formula  symmetry  method  result
tetragonal TiIrCo₂  P4/mmm, no. 123  PBEsol  elastic stiffness constant C13 194.4 GPa; elastic stiffness constant C33 400.2 GPa; elastic stiffness constant C44 194.3 GPa; unscreened plasma energy averaged over polarisation directions 5.211 eV; basal-plane Drude plasma energy ħω_p 4.859 eV; c-axis Drude plasma frequency 5.853 eV
SrNiH6  R-3m  PBEsol  elastic stiffness constant C13 25.57 GPa; elastic stiffness constant C33 63.65 GPa; elastic stiffness constant C44 24.63 GPa; Poisson's ratio (Voigt–Reuss–Hill average) 0.240; longitudinal wave velocity of the polycrystalline aggregate 4.618 km s⁻¹; vt (polycrystal) 2.702 km s⁻¹
tetragonal Fe₃Ni₄Ga  P4/mmm, no. 123  PBEsol  elastic stiffness constant C13 165.6 GPa; elastic stiffness constant C33 299.6 GPa; elastic stiffness constant C44 115.0 GPa; largest atomic spin magnetic moment 2.584 μB; Poisson's ratio (Voigt–Reuss–Hill average) 0.315; longitudinal wave velocity of the polycrystalline aggregate 5.938 km s⁻¹
tetragonal Ti₂TaRh  P4/mmm, no. 123  PBEsol  elastic stiffness constant C13 138.6 GPa; elastic stiffness constant C33 230.6 GPa; elastic stiffness constant C44 95.65 GPa; unscreened plasma energy averaged over polarisation directions 4.850 eV; basal-plane Drude plasma energy ħω_p 5.410 eV; c-axis Drude plasma frequency 3.468 eV
Mg4Mn4Sn3Ge  I4mm  PBEsol  elastic stiffness constant C13 43.74 GPa; elastic stiffness constant C33 136.5 GPa; elastic stiffness constant C44 21.87 GPa; highest Gamma-point phonon wavenumber of the calculated cell 279.9 cm⁻¹; largest atomic spin magnetic moment 2.276 μB; Poisson's ratio (Voigt–Reuss–Hill average) 0.307
hexagonal K₂Be₂PAs  P6̄m2, no. 187  PBEsol  elastic stiffness constant C13 9.20 GPa; elastic stiffness constant C33 71.46 GPa; elastic stiffness constant C44 20.85 GPa; Poisson's ratio (Voigt–Reuss–Hill average) 0.197; longitudinal wave velocity of the polycrystalline aggregate 5.883 km s⁻¹; vt (polycrystal) 3.613 km s⁻¹
trigonal Bi₂STeCl₂  P3m1, no. 156  rVV10  elastic stiffness constant C13 17.55 GPa; elastic stiffness constant C33 28.43 GPa; elastic stiffness constant C44 11.40 GPa; Poisson's ratio (Voigt–Reuss–Hill average) 0.291
Sc2InAlN4  R-3m  PBEsol  elastic stiffness constant C13 102.9 GPa; elastic stiffness constant C33 422.8 GPa; elastic stiffness constant C44 107.1 GPa; Poisson's ratio (Voigt–Reuss–Hill average) 0.257; longitudinal wave velocity of the polycrystalline aggregate 8.280 km s⁻¹; vt (polycrystal) 4.736 km s⁻¹
tetragonal YInN₂  I4₁/amd, no. 141  PBEsol  elastic stiffness constant C13 124.5 GPa; elastic stiffness constant C33 315.3 GPa; elastic stiffness constant C44 112.1 GPa; Poisson's ratio (Voigt–Reuss–Hill average) 0.257; longitudinal wave velocity of the polycrystalline aggregate 6.482 km s⁻¹; vt (polycrystal) 3.705 km s⁻¹
rhombohedral YCu₂Al  R3̄m, no. 166  PBEsol  elastic stiffness constant C13 70.56 GPa; elastic stiffness constant C33 65.26 GPa; elastic stiffness constant C44 50.28 GPa; unscreened plasma energy averaged over polarisation directions 4.983 eV; basal-plane Drude plasma energy ħω_p 5.522 eV; c-axis Drude plasma frequency 3.674 eV
hexagonal LiTaTe₂  P6₃/mmc, no. 194  PBEsol  elastic stiffness constant C13 35.88 GPa; elastic stiffness constant C33 78.20 GPa; elastic stiffness constant C44 35.64 GPa; Poisson's ratio (Voigt–Reuss–Hill average) 0.233; longitudinal wave velocity of the polycrystalline aggregate 3.558 km s⁻¹; vt (polycrystal) 2.098 km s⁻¹
Li2SrSe2  P-3m1  PBEsol  elastic stiffness constant C13 23.74 GPa; elastic stiffness constant C33 77.72 GPa; elastic stiffness constant C44 29.79 GPa; Poisson's ratio (Voigt–Reuss–Hill average) 0.219; longitudinal wave velocity of the polycrystalline aggregate 4.447 km s⁻¹; vt (polycrystal) 2.667 km s⁻¹